Calculations on BaMgFeF$_{7}$ in P2$_{1}$/c with r2SCAN+U shifted to the HSE06 gap yield a direct absorption onset at α = 1 μm⁻¹ of 5.38 eV, a theoretical absorption onset relative to the band gap of 0.07 eV, a direct absorption onset at α = 10 μm⁻¹ of 6.31 eV, a direct optical absorption coefficient α at λ = 589 nm of 0.00 per μm and an ideal solar conversion efficiency of a 0.5 micron thick PV cell without phonon-assisted absorption of 0.0 %.
With r²SCAN, we obtain for Sm$_{4}$Ge$_{3}$S$_{12}$ in R3c an electron effective mass m* of 3.30 m0.